Crystal  Symmetry  Case  Method  Density of electronic states g(E) within roughly 0.4 eV on either side of the Fermi level [states/eV per atom]
InSr3O  Pm-3m  neutral O monovacancy (VO), 40-atom cell  HSE12s  0.588
Al2Pd4TiHf  P-6m2  Ga substitutional on Al (GaAl), 1 in 8  hybrid DFT (HSE06)  0.450